Simulation summary

| formula | space group | system | method | remark | result |
|---|---|---|---|---|---|
| CoNi2Zn | P4/mmm | - | WC | - | orbital moment of the most magnetic element 0.095 Bohr magnetons |
| FeCo2Rh | I-4m2 | keeping the FeIr2Rh lattice | DFT-LDA | - | orbital moment of the most magnetic element 0.079 Bohr magnetons |
| FePt3 | I4/mmm | (001)-plane biaxial strain: +1.5%, cell clamped out of plane | DFT-LDA | - | orbital moment of the most magnetic element 0.102 Bohr magnetons; strain energy per atom 11.13 meV per atom; average in-plane stress (tensile positive) 8.187 GPa |
| TiMnRh2 | P4/mmm | - | DFT-LDA | not the ground state; doubtful: it relaxed to a cell whose proportions differ from the given one's by over 8% | orbital moment of the most magnetic element 0.041 Bohr magnetons |